lithium orthovanadate (Pmn21, #31)
functional: r²SCAN
density ρ: 2.69 g/cm³
energy relative to competing phases: -154 meV/atom
cohesive energy: 5.15 eV atom⁻¹

dicobalt nitride (Pnnm, #58)
functional: r²SCAN+rVV10
density ρ: 8.05 g/cm³
energy relative to competing phases: 166 meV/atom
cohesive energy: 4.78 eV atom⁻¹
electronic DOS g(EF): 0.32 per eV per atom
experiment: density 7.66 g/cm³ (X-ray density)

BH6LiMg (C2, #5)
functional: r²SCAN
density ρ: 0.99 g/cm³
cohesive energy: 2.89 eV atom⁻¹

AsIMg2 (R-3m, #166)
functional: r²SCAN
density ρ: 4.15 g/cm³
energy relative to competing phases: 84 meV/atom
cohesive energy: 2.76 eV atom⁻¹

zirconia (P63/mmc, #194)
functional: GGA-PBE
density ρ: 2.46 g/cm³
energy relative to competing phases: 156 meV/atom
cohesive energy: 7.41 eV atom⁻¹
experiment: ZrO2 (phase not stated): density 5.7 g/cm³ (298 K), cohesive energy 7.573 eV per atom (heats of formation)

RhSiTi (Pnma, #62)
functional: r²SCAN
density ρ: 6.91 g/cm³
cohesive energy: 5.96 eV atom⁻¹
electronic DOS g(EF): 0.84 per eV per atom

Er4Rh7In6 (Im-3m)
functional: GGA-PBE
density ρ: 10.27 g/cm³
electronic DOS g(EF): 0.63 per eV per atom

Br6CaSr2 (Pnnm, #58)
functional: r²SCAN+rVV10
density ρ: 3.62 g/cm³
cohesive energy: 4.00 eV atom⁻¹

BCa2N5 (I-4m2, #119)
functional: r²SCAN
density ρ: 2.32 g/cm³
energy relative to competing phases: 60 meV/atom
cohesive energy: 5.11 eV atom⁻¹

MnFeCoGe (F-43m)
functional: r²SCAN
density ρ: 8.82 g/cm³
energy relative to competing phases: 129 meV/atom
cohesive energy: 4.20 eV atom⁻¹
electronic DOS g(EF): 0.48 per eV per atom

KRuO3 (R-3)
functional: r²SCAN
density ρ: 4.29 g/cm³
energy relative to competing phases: -11 meV/atom
cohesive energy: 4.53 eV atom⁻¹

Co5Sc (Cmmm, #65)
functional: r²SCAN
density ρ: 7.24 g/cm³
energy relative to competing phases: 41 meV/atom
cohesive energy: 4.71 eV atom⁻¹
electronic DOS g(EF): 0.78 per eV per atom

AgF5Fe (P-1, #2)
functional: r²SCAN
density ρ: 4.58 g/cm³
energy relative to competing phases: 49 meV/atom
cohesive energy: 3.72 eV atom⁻¹

Ba3Cl2Lu2O5 (I4/mmm, #139)
functional: GGA-PBE
density ρ: 6.31 g/cm³
energy relative to competing phases: -20 meV/atom
cohesive energy: 5.73 eV atom⁻¹

Gd4C2H2Se (R-3m, #166)
functional: r²SCAN
density ρ: 7.78 g/cm³
energy relative to competing phases: 16 meV/atom
cohesive energy: 5.17 eV atom⁻¹

Be2H6Mg (Ibam, #72)
functional: r²SCAN
density ρ: 0.93 g/cm³
energy relative to competing phases: 22 meV/atom
cohesive energy: 2.72 eV atom⁻¹

Co2Zr (R-3m, #166)
functional: r²SCAN
density ρ: 8.27 g/cm³
energy relative to competing phases: 43 meV/atom
cohesive energy: 5.25 eV atom⁻¹
electronic DOS g(EF): 0.84 per eV per atom
experiment: Co2Zr (Fd-3m): density 8.46 g/cm³

In2Pd8Se (P4/mmm, #123)
functional: r²SCAN
density ρ: 10.75 g/cm³
energy relative to competing phases: -6 meV/atom
cohesive energy: 4.10 eV atom⁻¹
electronic DOS g(EF): 0.29 per eV per atom

güggenite (Cu2MgO3)
functional: r²SCAN
density ρ: 5.54 g/cm³
cohesive energy: 4.47 eV atom⁻¹

KPtTe2 (C2/m, #12)
functional: GGA-PBE
density ρ: 6.16 g/cm³
energy relative to competing phases: 97 meV/atom
cohesive energy: 3.37 eV atom⁻¹
electronic DOS g(EF): 0.20 per eV per atom

Co2O6Sr3 (Immm, #71)
functional: r²SCAN
density ρ: 5.35 g/cm³
energy relative to competing phases: 26 meV/atom
cohesive energy: 5.16 eV atom⁻¹

barium cuprate (Cmcm, #63)
functional: PBE+D3
density ρ: 5.99 g/cm³

silver iodate (C2, #5)
functional: GGA-PBEsol
density ρ: 5.65 g/cm³
experiment: AgIO3 (orthorhombic, Pca21): density 5.89 g/cm³

PdCl2 (Im-3m)
functional: GGA-PBE
density ρ: 2.73 g/cm³
energy relative to competing phases: 5 meV/atom
cohesive energy: 2.73 eV atom⁻¹
experiment: PdCl2 (phase not stated): cohesive energy 2.83 eV per atom (heats of formation); PdCl2 (rhombic, Pnnm): density 4 g/cm³